Simulation summary

| compound | symmetry | system | functional | ΔE_sub [eV] |
|---|---|---|---|---|
| Ba3CaNi | R-3m | Cu substituting for Ni, 1 in 7 | HSE06 | 0.0 |